Simulation summary

crystal  symmetry  functional  mean atomic volume [Å³ per atom]
carbon ditelluride (CTe₂)  P4₂/mnm  vdW-DF3-opt2  35.4
Ca3Nb2O8  R-3m  PBEsol  14.3